First-principles data

At the harmonic transition-state theory on RPBE//rev-vdW-DF2 level, the surface reaction SiHCl<sub>3</sub>(ads) → SiCl<sub>3</sub>(ads) + H(ads) on CoSi(100) (Co/Si termination, Co precoverage 20.5 nm⁻²) (surface cell area 1.17 nm²) (remark: the path may rise further; only an estimate, as no saddle converged; may be too fast, as any rise to the separated fragments isn't counted; further bonds break past the saddle) shows a log10 of the reaction probability per collision from the gas (300 °C) of -15.3.
At the harmonic transition-state theory on r2SCAN+rVV10//rev-vdW-DF2 level, the reaction SiH4* → SiH3* + H* on Ir(111) precovered with 1.9 acac per nm² (1.61 nm² cell, acac: acetylacetonate) (remark: the same calculation in rev-vdW-DF2 missed its lab check on clean surfaces' barriers; the path may rise further; any barrier to entering the layer is left out; only an estimate, as no saddle converged) shows a log10 of the reaction probability per collision from the gas (300 °C, if the layer doesn't block it) of -2.2.
According to harmonic transition-state theory on rev-vdW-DF2, the reaction N2H4* → NH2NH* + H* on Rh(211) precovered with 1.7 (Cp) per nm² (1.78 nm² cell) (remark: this method missed its lab check on clean surfaces' barriers; the search may have missed a lower arrangement of the layer; any barrier to entering the layer is left out) has a log10 of the reaction probability per collision from the gas (300 °C, if the layer doesn't block it) of 0.0.
According to harmonic transition-state theory on optB88-vdW//rev-vdW-DF2, cleavage of one Al–N(CH<sub>3</sub>)<sub>2</sub> bond in adsorbed Al(N(CH<sub>3</sub>)<sub>2</sub>)3 to give Al(N(CH<sub>3</sub>)<sub>2</sub>)2* + N(CH<sub>3</sub>)<sub>2</sub>* on the Al-terminated RuAl(100) slab precovered by 16.1 O atoms per nm² (surface cell area 1.61 nm²) (remark: the same calculation in rev-vdW-DF2 missed its lab check on clean surfaces' barriers; the surface itself rearranges; counts from the reactant's rearranged layer; the top may be too high, as its layer is in a higher form than the reactant's; may include a further rebuilding of the surface; any barrier to entering the layer is left out; only an estimate, as no saddle converged; may be too fast, as any rise to the separated fragments isn't counted) has a log10 of the reaction probability per collision from the gas (300 °C, if the layer doesn't block it) of 0.0.
According to harmonic transition-state theory on RPBE//rev-vdW-DF2, the surface step Ni(CO)<sub>4</sub>(ads) → Ni(CO)<sub>3</sub>(ads) + CO(ads) on Ni/Si-terminated NiSi(111) with a preadsorbed Cl coverage of 5.2 nm⁻² (surface cell area 1.16 nm²) (remark: the barrier may be far too high, as the path may not begin at the reactant's lowest pose; the layer rearranges into a higher form than its reference, and a lower one may exist; the search may have missed a lower arrangement of the layer; the barrier may be far too high, as the top wasn't joined to the reactant; no saddle, as the path falls straight to the products; may be too fast, as any rise to the separated fragments isn't counted) has a log10 of the reaction probability per collision from the gas (300 °C, if the layer doesn't block it) of -25.2.
At the harmonic transition-state theory on r2SCAN+rVV10//rev-vdW-DF2 level, Br loss from WBr5* to give WBr4* and Br* on the Si-terminated (112) facet of tetragonal-phase WSi2 already carrying 6.4 Cl adatoms per nm² (1.24 nm² cell) (remark: the same calculation in rev-vdW-DF2 missed its lab check on clean surfaces' barriers; the layer has a lower arrangement that the search missed; the surface itself rearranges; the layer rearranges into a higher form than its reference, and a lower one may exist; may include a further rebuilding of the surface; any barrier to entering the layer is left out; may be too fast, as any rise to the separated fragments isn't counted) shows a log10 of the reaction probability per collision from the gas (300 °C, if the layer doesn't block it) of -0.8.
At the harmonic transition-state theory on rev-vdW-DF2 level, the reaction RhCl(CO)2* → Rh(CO)2* + Cl* on Si-terminated MnP-type RhSi(011) (axes b < a < c) precovered with 12.6 Si per nm² (1.58 nm² cell) (remark: this method missed its lab check on clean surfaces' barriers; the saddle has no imaginary mode on a rigid slab; the search may have missed a lower arrangement of the layer; the saddle is mainly another motion than the bond's breaking; may be too fast, as any rise to the separated fragments isn't counted) shows a log10 of the reaction probability per collision from the gas (300 °C) of 0.0.
According to harmonic transition-state theory on RPBE//rev-vdW-DF2, the dissociation of SiH<sub>3</sub>Cl* into SiH<sub>3</sub>* and Cl* on the Si-terminated (112) surface of tetragonal MoSi<sub>2</sub> precovered with 8.1 Cl atoms/nm² (surface cell area 1.24 nm²) (remark: the layer has a lower arrangement that the search missed; the surface itself rearranges; may include a further rebuilding of the surface) has a log10 of the reaction probability per collision from the gas (300 °C, if the layer doesn't block it) of -34.9.
At the harmonic transition-state theory on RPBE//rev-vdW-DF2 level, the reaction Co(iPr-dad)2* → Co(iPr-dad)* + iPr-dad* on Si-terminated CoSi2(111) precovered with 2.0 N(CH3)2 per nm² (1.49 nm² cell, iPr-dad: 1,4-diisopropyl-1,4-diazabutadiene) (remark: the barrier may be too high, as the path starts above the reactants' lowest state; DFT didn't follow the whole path; may be too fast, as any rise to the separated fragments isn't counted) shows a log10 of the reaction probability per collision from the gas (300 °C, if the layer doesn't block it) of -51.8.
At the harmonic transition-state theory on RPBE//rev-vdW-DF2 level, the surface reaction HCOOH* → HCO* + OH* on Mo(321) precovered with 1.2 PhEt/nm² (1.67 nm² cell, PhEt: ethylbenzene) (remark: any barrier to entering the layer is left out) shows a log10 of the reaction probability per collision from the gas (300 °C, if the layer doesn't block it) of -0.1.
At the harmonic transition-state theory on RPBE//rev-vdW-DF2 level, the reaction HI* → H* + I* on Si-terminated NbSi2(10-12) precovered with 5.2 I per nm² (1.53 nm² cell) (remark: the surface itself rearranges; any barrier to entering the layer is left out; the saddle is mainly another motion than the bond's breaking) shows a log10 of the reaction probability per collision from the gas (300 °C, if the layer doesn't block it) of -4.8.
According to harmonic transition-state theory on RPBE//rev-vdW-DF2, the reaction Ru(C6H6)(chd)* → Ru(C6H6)* + chd* on Ru(0001) precovered with 7.5 CO per nm² (1.59 nm² cell, chd: 1,3-cyclohexadiene) (remark: the barrier may be too high, as the path starts above the reactants' lowest state; the path may rise further; any barrier to entering the layer is left out; only an estimate, as no saddle converged; may be too fast, as any rise to the separated fragments isn't counted) has a log10 of the reaction probability per collision from the gas (300 °C, if the layer doesn't block it) of -40.9.
According to harmonic transition-state theory on r2SCAN+rVV10//rev-vdW-DF2, the reaction Ru(CO)4* → Ru(CO)3* + CO* on Ru/Si-terminated CsCl-type RuSi(110) precovered with 4.1 CO per nm² (surface cell area 0.97 nm²) (remark: the same calculation in rev-vdW-DF2 missed its lab check on clean surfaces' barriers; the barrier may be too high, as the path starts above the reactants' lowest state; the saddle has no imaginary mode on a rigid slab; may be too fast, as any rise to the separated fragments isn't counted) has a log10 of the reaction probability per collision from the gas (300 °C, if the layer doesn't block it) of 0.0.
According to harmonic transition-state theory on optB88-vdW//rev-vdW-DF2, the reaction Ti(N(CH3)2)2Cl2* → Ti(N(CH3)2)2Cl* + Cl* on Al-terminated Al3Ti(110) precovered with 17.1 H per nm² (surface cell area 1.4 nm²) (remark: the same calculation in rev-vdW-DF2 missed its lab check on clean surfaces' barriers; the barrier may be far too high, as the path may not begin at the reactant's lowest pose; the layer rearranges into a higher form than its reference, and a lower one may exist; the search may have missed a lower arrangement of the layer; any barrier to entering the layer is left out; may be too fast, as any rise to the separated fragments isn't counted) has a log10 of the reaction probability per collision from the gas (300 °C, if the layer doesn't block it) of 0.0.
According to harmonic transition-state theory on RPBE//rev-vdW-DF2, the surface reaction Si<sub>3</sub>H<sub>8</sub>* → SiH<sub>3</sub>SiHSiH<sub>3</sub>* + H* on silicon-terminated NiSi<sub>2</sub>(111) precovered with 1.7 PF<sub>3</sub>/nm² (surface cell area 1.15 nm²) has a log10 of the reaction probability per collision from the gas (300 °C, if the layer doesn't block it) of -13.0.
According to harmonic transition-state theory on optB88-vdW//rev-vdW-DF2, the reaction TiCpCl3* → Ti(cyclo[CCHCHCHCH])Cl3* + H* on Al-terminated γ-TiAl(110) precovered with 7.3 CH3 per nm² (surface cell area 1.37 nm²) (remark: the same calculation in rev-vdW-DF2 missed its lab check on clean surfaces' barriers; the barrier may be too high, as the path starts above the reactants' lowest state; the surface itself rearranges; counts from the reactant's rearranged layer; the top may be too high, as its layer is in a higher form than the reactant's; a lower path, on which other bonds change too, may exist; may be too fast, as any rise to the separated fragments isn't counted) has a log10 of the reaction probability per collision from the gas (300 °C, if the layer doesn't block it) of -18.9.
According to harmonic transition-state theory on RPBE//rev-vdW-DF2, the reaction ScCp2Cl* → ScCp2* + Cl* on Al/Sc-terminated Al3Sc(111) precovered with 6.9 CH3 per nm² (surface cell area 2.03 nm²) (remark: may be too fast, as any rise to the separated fragments isn't counted) has a log10 of the reaction probability per collision from the gas (300 °C, if the layer doesn't block it) of -21.9.
At the harmonic transition-state theory on rev-vdW-DF2 level, the reaction Ti(CH3)Cl3* → TiCl3* + CH3* on Si-terminated C54-TiSi2(111) precovered with 5.9 I per nm² (1.36 nm² cell) (remark: this method missed its lab check on clean surfaces' barriers; the layer has a lower arrangement that the search missed; any barrier to entering the layer is left out; only an estimate, as no saddle converged; may be too fast, as any rise to the separated fragments isn't counted) shows a log10 of the reaction probability per collision from the gas (300 °C, if the layer doesn't block it) of -6.1.
According to harmonic transition-state theory on optB88-vdW//rev-vdW-DF2, the SiH<sub>3</sub>Cl* → SiH<sub>2</sub>Cl* + H* elementary reaction on Si-terminated IrSi ((011) facet, axes b < a < c) with an F precoverage of 10.2 per nm² (surface cell area 1.57 nm²) (remark: the same calculation in rev-vdW-DF2 missed its lab check on clean surfaces' barriers; the layer has a lower arrangement that the search missed; the saddle has no imaginary mode on a rigid slab; the surface itself rearranges; counts from the reactant's rearranged layer; the top may be too high, as its layer is in a higher form than the reactant's; the search may have missed a lower arrangement of the layer; may include a further rebuilding of the surface; any barrier to entering the layer is left out; DFT didn't follow the whole path; may be too fast, as any rise to the separated fragments isn't counted) has a log10 of the reaction probability per collision from the gas (300 °C, if the layer doesn't block it) of -2.7.
At the harmonic transition-state theory on rev-vdW-DF2 level, the reaction Al(N(CH3)2)3* → Al(N(CH3)2)2* + N(CH3)2* on Al-terminated θ-CuAl2(001) precovered with 2.2 acac per nm² (1.83 nm² cell, acac: acetylacetonate) (remark: this method missed its lab check on clean surfaces' barriers; the layer has a lower arrangement that the search missed; the surface itself rearranges; the layer rearranges into a higher form than its reference, and a lower one may exist; may be too fast, as any rise to the separated fragments isn't counted) shows a log10 of the reaction probability per collision from the gas (300 °C, if the layer doesn't block it) of -9.9.
At the harmonic transition-state theory on r2SCAN+rVV10//rev-vdW-DF2 level, Al(C<sub>2</sub>H<sub>5</sub>)<sub>3</sub>* → Al(C<sub>2</sub>H<sub>5</sub>)<sub>2</sub>* + C<sub>2</sub>H<sub>5</sub>* on the (110) face of IrAl, Al/Ir-terminated, with 2.9 PF<sub>3</sub> nm⁻² preadsorbed (surface cell area 1.02 nm²) (remark: the same calculation in rev-vdW-DF2 missed its lab check on clean surfaces' barriers; the barrier may be far too high, as the path may not begin at the reactant's lowest pose; the saddle has no imaginary mode on a rigid slab; may be too fast, as any rise to the separated fragments isn't counted) shows a log10 of the reaction probability per collision from the gas (300 °C, if the layer doesn't block it) of 0.0.
At the harmonic transition-state theory on rev-vdW-DF2 level, the reaction Ni(dmap)2* → Ni(dmap)* + dmap* on Al/Ni-terminated NiAl(110) precovered with 1.8 CH3CH(CH2)CH3 per nm² (1.64 nm² cell, dmap: 1-dimethylamino-2-propoxide) (remark: this method missed its lab check on clean surfaces' barriers; the path may rise further; any barrier to entering the layer is left out; only an estimate, as no saddle converged; may be too fast, as any rise to the separated fragments isn't counted; DFT didn't follow the whole path) shows a log10 of the reaction probability per collision from the gas (300 °C, if the layer doesn't block it) of 0.0.
According to harmonic transition-state theory on rev-vdW-DF2, the reaction NiCp(NO)* → Ni(cyclo[CCHCHCHCH])(NO)* + H* on Ni-terminated δ-Ni2Si(100) (axes b < a < c) precovered with 13.4 Si per nm² (surface cell area 1.05 nm²) (remark: this method missed its lab check on clean surfaces' barriers; the surface itself rearranges; may be too fast, as any rise to the separated fragments isn't counted) has a log10 of the reaction probability per collision from the gas (300 °C) of 0.0.
At the harmonic transition-state theory on r2SCAN+rVV10//rev-vdW-DF2 level, the fragmentation SiI<sub>3</sub>N(CH<sub>3</sub>)<sub>2</sub>(a) → N(CH<sub>3</sub>)<sub>2</sub>(a) + SiI<sub>3</sub>(a) on (210)-oriented HfSi with silicon termination (axis convention b < c < a) (remark: the same calculation in rev-vdW-DF2 missed its lab check on barriers; it probably has a faster way to split; only an estimate, as no saddle converged) shows a log10 of the reaction probability per collision from the gas (300 °C) of 0.0.